{"compound": "GaN(0001) with 75% of the surface Ga atoms terminated by NH2 and 25% by NH3", "system": "etch step *Ga + *NH2 + HCl(g) → *Ga-Cl + NH3(g) (HCl turning NH2 into NH3), 1.05 nm² cell", "method": "r2SCAN+rVV10", "remark": "the polar slab has an unscreened field; the saddle covers only a later part of the step; the saddle may be that of another motion", "Ga-Cl distance at the transition state (a bond that the reaction forms) [Å]": 3.88, "N-H distance at the transition state (a bond that the reaction forms) [Å]": 1.05, "Cl-H distance at the transition state (a bond that the reaction breaks) [Å]": 3.46, "N-Ga distance at the transition state (a bond that the reaction breaks) [Å]": 1.99, "lower bound on the transition state's imaginary frequency [cm-1]": 149}